Task: estimate the DFT (PBEsol) result for hexagonal TiN (titanium mononitride) (space group P6₃/mmc).
Answer: phonon-induced electrical resistivity parallel to the basal plane at room temperature 25.53 μΩ·cm, phonon-limited resistivity along the c axis at room temperature 11.68 μΩ·cm, electron-phonon coupling constant λ 0.368 and average distance an electron travels between collisions at room temperature 6.114 nm
Experiment gives TiN (face-centred cubic, Fm-3m) a resistivity of 25 μΩ cm (298 K). Experiment gives TiN (phase not stated) a resistivity of 22 μΩ cm (ceramic, 293 K, sintered body).

Task: estimate the r2SCAN meta-GGA result for tetragonal RhMo₂V₃ (space group P4/mmm).
Answer: phonon-induced electrical resistivity parallel to the basal plane at room temperature 30.11 μΩ·cm, phonon-limited resistivity along the c axis at room temperature 42.24 μΩ·cm, electron-phonon coupling constant λ 0.551 and average distance an electron travels between collisions at room temperature 5.758 nm

Q: What does r2SCAN meta-GGA give for TaAlSi (space group P3212)?
A: The phonon-induced electrical resistivity parallel to the basal plane at room temperature is 27.61 μΩ·cm, the phonon-limited resistivity along the c axis at room temperature is 37.97 μΩ·cm, the electron-phonon coupling constant λ is 0.455 and the average distance an electron travels between collisions at room temperature is 7.605 nm.

Q: What does r2SCAN meta-GGA give for tetragonal Zr₂Hf (space group I4/mmm)?
A: The phonon-induced electrical resistivity parallel to the basal plane at room temperature is 36.31 μΩ·cm, the phonon-limited resistivity along the c axis at room temperature is 49.09 μΩ·cm, the electron-phonon coupling constant λ is 1.183 and the average distance an electron travels between collisions at room temperature is 2.018 nm.